Sb<sub>2</sub>Se<sub>2</sub>Te (R3m), substitutional Si impurity at the Te site, 1 in 7 by HSE12 => calculated widest gap in the density of states around E<sub>F</sub> 0.269 eV, calculated HOMO-LUMO energy gap ΔE<sub>HL</sub> 0.269 eV
ordered WSe<sub>1.5</sub>Te<sub>0.5</sub>, substitutional S impurity at the Se site (site 1 of 3) in a sheet, 5.56% S by hybrid DFT (HSE06) (remark: doubtful: the step to a band edge, which was taken from another method's bands, may not hold here) => calculated widest gap in the density of states around E<sub>F</sub> 0.445 eV, calculated HOMO-LUMO energy gap ΔE<sub>HL</sub> 0.445 eV
AlGa<sub>2</sub>In<sub>2</sub>As<sub>5</sub> (I-4m2) by hybrid DFT (HSE06) => calculated widest gap in the density of states around E<sub>F</sub> 1.076 eV, calculated HOMO-LUMO energy gap ΔE<sub>HL</sub> 1.076 eV
zinc-blende magnesium selenide (F-43m), substitutional Hf impurity at the Mg site, 1 in 27 by DD-r2SCANH (remark: doubtful) => calculated widest gap in the density of states around E<sub>F</sub> 3.422 eV [observed: undoped MgSe (zinc blende, F-43m): band gap = 4.05 eV (300 K)]
ordered CdS<sub>0.25</sub>Se<sub>0.75</sub> (Amm2), neutral Se on the S site, 32-atom cell by DFT (r2SCAN) => calculated widest gap in the density of states around E<sub>F</sub> 1.101 eV, calculated HOMO-LUMO energy gap ΔE<sub>HL</sub> 1.101 eV
ordered Mg<sub>2.5</sub>Zn<sub>0.5</sub>N<sub>2</sub> (Pmmn), substitutional As impurity at the N site (6-fold site), 1 in 16 by DFT (PBEsol) => calculated widest gap in the density of states around E<sub>F</sub> 0.619 eV, calculated HOMO-LUMO energy gap ΔE<sub>HL</sub> 0.619 eV
wurtzite-stannite copper zinc germanium sulfide, substitutional C impurity at the Ge site, 1 in 4 by hybrid DFT (HSE06) => calculated widest gap in the density of states around E<sub>F</sub> 1.959 eV, calculated HOMO-LUMO energy gap ΔE<sub>HL</sub> 1.959 eV [observed: undoped Cu2ZnGeS4 (orthorhombic, Pmn21): band gap = 2.04 eV]
Mg<sub>3</sub>S<sub>2</sub>Se (Immm), substitutional P impurity at the S site, 1 in 18 by hybrid DFT (HSE06) (remark: doubtful) => calculated widest gap in the density of states around E<sub>F</sub> 1.878 eV
Pb<sub>7</sub>Se<sub>6</sub>Te (P-1) by hybrid DFT (HSE06) => calculated widest gap in the density of states around E<sub>F</sub> 0.805 eV, calculated HOMO-LUMO energy gap ΔE<sub>HL</sub> 0.805 eV
HgI<sub>2</sub> (mercuric iodide), isolated sheet by HSEsol => calculated widest gap in the density of states around E<sub>F</sub> 2.962 eV, calculated HOMO-LUMO energy gap ΔE<sub>HL</sub> 2.962 eV
BaSiP2O8 (C2/m), Mo substituting for Si, 1 in 4 by hybrid DFT (HSE06) (remark: doubtful) => calculated widest gap in the density of states around E<sub>F</sub> 2.042 eV
K2Cu2GeS4 (P2/c) by r2SCANh => calculated widest gap in the density of states around E<sub>F</sub> 2.462 eV, calculated HOMO-LUMO energy gap ΔE<sub>HL</sub> 2.462 eV [observed: K2Cu2GeS4 (monoclinic): band gap = 2.3 eV (single crystal)]